DFT results

Formula  System  Functional  Remark  Isotropic part of the nitrogen-14 hyperfine tensor [MHz]  Axial part b of the ¹⁴N hyperfine interaction (A∥ = a_iso + 2b) [MHz]  CQ(¹⁴N) [MHz]  Spin density integrated over the atom's Voronoi cell [electrons]
wurtzite AlN  nitrogen–boron complex (N_i–B_Al), charge +1, spin 1, about Cs symmetry, nucleus: N with 4 Al at 1.84 to 1.87 Å, 2.64 Å from the atom with the most spin  DD-PBE0 on HSE06 geometries  the ground state is unsure  3.13  1.16  -0.40  0.042